Calculated properties

Formula	Case	Theory	Remark	Result
additional C atom in a-Ru37Ta37N26	in one cell, at the most stable site, with nearby atoms Ru 2.05, Ru 2.12, Ta 2.13, Ru 2.16, Ta 2.29, Ta 2.29 Å away, without zero-point energy	RPBE on rescaled r2SCAN geometries	not checked against measurements; a learned potential made the glass	solution energy at the most stable site (per atom, from diamond) -0.32 eV
an extra C atom in amorphous Ti42C17N41	in one cell, at the most stable site, with nearby atoms N 1.33, C 1.45, Ti 2.11, Ti 2.38, Ti 2.60, Ti 2.67 Å away, without zero-point energy	RPBE on rescaled r2SCAN geometries	not checked against measurements; a most stable site has a host atom moved to another place, and a lower one may have been missed; a learned potential made the glass	solution energy at the most stable site (per atom, from diamond) -0.05 eV
additional N atom in a-Ta75Si25	one supercell, lowest-energy site, neighbors Ta 2.12, Ta 2.13, Ta 2.16, Ta 2.17, Ta 2.25, Ta 2.38 Å, no zero-point energy	DFT-r2SCAN	not checked against measurements; the glass itself settled at a site, which makes this unsure; a most stable site has a host atom moved to another place, and a lower one may have been missed; a learned potential made the glass	solution energy at the most stable site (per atom, from N2 gas) -3.18 eV
additional Br atom in a-Ti35Si22N43	1 cell, minimum-energy site, neighbor distances d(Ti) = 2.62, 2.72, 2.74 Å, excl. ZPE	DFT-r2SCAN	not checked against measurements; a site's energy may be too low, if the glass itself settled; a most stable site has a host atom moved to another place, and a lower one may have been missed; a learned potential made the glass	solution energy at the most stable site (per atom, from Br2 gas) -2.47 eV
additional Ar atom in a-TaN	in one cell, at the most stable site, with nearby atoms N 2.54, Ta 2.62, N 2.71, Ta 2.77, N 2.79, N 2.80, Ta 2.85, N 2.91, Ta 3.34 Å away, without zero-point energy	RPBE on rescaled r2SCAN geometries	not checked against measurements; a most stable site has a host atom moved to another place, and a lower one may have been missed; a learned potential made the glass	solution energy at the most stable site (per atom, from Ar gas) 3.90 eV
additional B atom in a-Ru50Ta50	in one cell, at the most stable site, with nearby atoms Ru 2.11, Ru 2.14, Ru 2.19, Ru 2.31, Ta 2.37, Ta 2.46, Ta 2.55, Ta 2.80 Å away, without zero-point energy	DFT-r2SCAN	not checked against measurements; a learned potential made the glass	solution energy at the most stable site (per atom, from α-rhombohedral B) -1.38 eV
an extra Br atom in amorphous Ta2N	in one cell, at the most stable site, with nearby atoms Ta 2.64, Ta 2.66, Ta 2.73, Ta 2.77, Ta 2.90, Ta 3.29, Ta 3.29 Å away, without zero-point energy	RPBE on rescaled r2SCAN geometries	not checked against measurements; a site's energy may be too low, if the glass itself settled; a most stable site has a host atom moved to another place, and a lower one may have been missed; a learned potential made the glass	solution energy at the most stable site (per atom, from Br2 gas) 0.34 eV
additional B atom in a-TaN	one supercell, lowest-energy site, neighbors Ta 2.18, Ta 2.21, Ta 2.21, Ta 2.25, Ta 2.30, Ta 2.37 Å, no zero-point energy	RPBE on rescaled r2SCAN geometries	not checked against measurements; a most stable site has a host atom moved to another place, and a lower one may have been missed; a learned potential made the glass	solution energy at the most stable site (per atom, from α-rhombohedral B) -0.68 eV
additional Ar atom in a-Ti37Al27C36	in one cell, at the most stable site, with nearby atoms Al 2.62, Ti 2.66, Ti 2.72, Ti 2.80, C 2.81, C 2.97, C 2.97 Å away, without zero-point energy	RPBE on rescaled r2SCAN geometries	not checked against measurements; a site's energy may be too low, if the glass itself settled; a most stable site has a host atom moved to another place, and a lower one may have been missed; a learned potential made the glass	solution energy at the most stable site (per atom, from Ar gas) 3.75 eV
additional He atom in a-MoN	in one cell, at the most stable site, with nearby atoms N 2.21, N 2.28, N 2.30, N 2.36, N 2.41, N 2.46, Mo 2.60, Mo 2.65, Mo 2.74, Mo 2.79, Mo 2.82, Mo 2.85, Mo 3.04 Å away, without zero-point energy	PBEsol on rescaled r2SCAN geometries	not checked against measurements; a learned potential made the glass	solution energy at the most stable site (per atom, from He gas) 1.00 eV
additional Ar atom in a-Ru50Ta50	mean of the supercells, without zero-point correction	RPBE on rescaled r2SCAN geometries	not checked against measurements; a site's energy may be too low, if the glass itself settled; a most stable site has a host atom moved to another place, and a lower one may have been missed; a learned potential made the glass	solution energy at the most stable site (per atom, from Ar gas) 6.48 eV
an extra He atom in amorphous WSi2	in one cell, at the most stable site, with nearby atoms Si 2.41, Si 2.53, Si 2.55, Si 2.69, Si 2.70, Si 2.71, W 2.95, W 3.05, W 3.32, W 3.44, W 3.50 Å away, without zero-point energy	PBEsol on rescaled r2SCAN geometries	not checked against measurements; a most stable site has a host atom moved to another place, and a lower one may have been missed; a learned potential made the glass	solution energy at the most stable site (per atom, from He gas) 1.24 eV